Task: estimate the DFT (r2SCAN) result for BaSrO2 (P63/mmc) (temperature: 300, carriers: holes, doping: 19).
Answer: share of polar phonons in the pure crystal's scattering of holes at 300 K 97 %, rate at which polar phonons scatter holes in the pure crystal at 300 K 137.5 per ps, holes' deformation potential 2.2 eV, electronic permittivity, as AMSET was given it 3.9, static permittivity, as AMSET was given it 19.0 and polar phonon's effective energy 54 meV

Task: estimate the AMSET (r²SCAN's bands fitted to HSE06's, with spin-orbit coupling) result for PdBe₂S₃ (P4₂/mmc) (temperature: 300, bands: hse06, carriers: holes, doping: 19).
Answer: share of polar phonons in the pure crystal's scattering of holes at 300 K 95 %, mobility with 10¹⁹ holes per cm³ at 300 K by AMSET 29 cm²/(V s), conductivity with 10¹⁹ holes per cm³ at 300 K by AMSET 46 S/cm and Seebeck coefficient with 10¹⁹ holes per cm³ at 300 K by AMSET 455 μV/K

Q: What does AMSET (r²SCAN's bands fitted to HSE06's, with spin-orbit coupling) give for Be₄ZnS₅ (Cmc2₁) (temperature: 300, bands: hse06, carriers: holes, doping: 19)?
A: The share of polar phonons in the pure crystal's scattering of holes at 300 K is 82 %, the rate at which polar phonons scatter holes in the pure crystal at 300 K is 28.0 per ps and the Seebeck coefficient with 10¹⁹ holes per cm³ at 300 K by AMSET is 308 μV/K.

Q: What does AMSET (r²SCAN's bands fitted to HSE06's, with spin-orbit coupling) give for zinc-blende ZnS (F4̄3m) (temperature: 300, bands: hse06, carriers: holes, doping: 19)?
A: The share of polar phonons in the pure crystal's scattering of holes at 300 K is 82 %, the rate at which polar phonons scatter holes in the pure crystal at 300 K is 64.9 per ps and the Seebeck coefficient with 10¹⁹ holes per cm³ at 300 K by AMSET is 358 μV/K.